DFT results

formula  space group  system  theory  remark  result
Sr3MnFeO7  Cmcm, No. 63  -  DFT-HSE06  not the ground state  density of states within about 0.4 eV of the Fermi energy 0.041 states/eV per atom; spin polarization near the Fermi level 96.48 %; maximum atom-resolved spin moment 3.455 μB
BeCu2GeSe4  Ama2, No. 40  -  DFT-r2SCAN  -  density of states within about 0.4 eV of the Fermi energy 0.345 states/eV per atom
MnFe2PtNi2  P4mm, No. 99  +2% biaxial strain in the (001) plane  DFT-PBEsol  doubtful  density of states within about 0.4 eV of the Fermi energy 0.961 states/eV per atom; maximum atom-resolved spin moment 3.328 μB; strain energy per atom 6.282 meV/atom; average in-plane stress (tensile positive) 4.085 GPa
Ag2CuIn9  C2/m, No. 12  -  DFT-PBEsol  -  density of states within about 0.4 eV of the Fermi energy 0.379 states/eV per atom
HfZr3Mo2Si4  Cm  -  r2SCAN+SOC  -  density of states within about 0.4 eV of the Fermi energy 0.355 states/eV per atom
Fe3Pd5  Cmmm, No. 65  spins alternating (100) planes  DFT-r2SCAN  -  density of states within about 0.4 eV of the Fermi energy 0.691 states/eV per atom; maximum atom-resolved spin moment 3.449 μB; relative energy vs. the run started from ferromagnetic order 27.58 meV per Fe atom
Fe3Ir3Co8  Cmmm  +3% uniaxial strain along [010]  DFT-PBEsol  -  density of states within about 0.4 eV of the Fermi energy 1.263 states/eV per atom; spin polarization near the Fermi level -22.61 %; maximum atom-resolved spin moment 2.610 μB; strain energy per atom 5.868 meV/atom; longitudinal stress in uniaxial tension (+) or compression (−) 5.745 GPa
Mn5Ni6Si  Immm, No. 71  -  DFT-PBEsol  -  density of states within about 0.4 eV of the Fermi energy 0.825 states/eV per atom; spin polarization near the Fermi level -22.06 %; maximum atom-resolved spin moment 3.342 μB
Ir3Co  Imm2, No. 44  spins parallel  DFT (LDA)  -  density of states within about 0.4 eV of the Fermi energy 1.218 states/eV per atom; spin polarization near the Fermi level 1.90 %; maximum atom-resolved spin moment 1.415 μB
PbSi7C3Ge5  R3m  at 12 GPa  BLYP  -  density of states within about 0.4 eV of the Fermi energy 0.108 states/eV per atom
NbWSe5  P21/m, No. 11  -  DFT (LDA)  -  density of states within about 0.4 eV of the Fermi energy 0.215 states/eV per atom
Zr2Si  Pnma, No. 62  -  DFT (LDA)  -  density of states within about 0.4 eV of the Fermi energy 1.013 states/eV per atom
Sc8AlInBi2N4  Imm2  +3% biaxial strain in the (001) plane  DFT-PBEsol  -  density of states within about 0.4 eV of the Fermi energy 0.504 states/eV per atom; strain energy per atom 18.98 meV/atom; average in-plane stress (tensile positive) 5.838 GPa
WNi3  Pmmn, No. 59  -  DFT (LDA)  -  density of states within about 0.4 eV of the Fermi energy 0.686 states/eV per atom
NbCo2  P63/mmc, No. 194  +1.6% biaxial strain in the (0001) plane, other dimensions held  DFT-r2SCAN  -  density of states within about 0.4 eV of the Fermi energy 1.261 states/eV per atom; spin polarization near the Fermi level -14.33 %; maximum atom-resolved spin moment 1.691 μB
V4AgAuS8  Cm, No. 8  at 4.5 GPa  DFT-r2SCAN  -  density of states within about 0.4 eV of the Fermi energy 0.553 states/eV per atom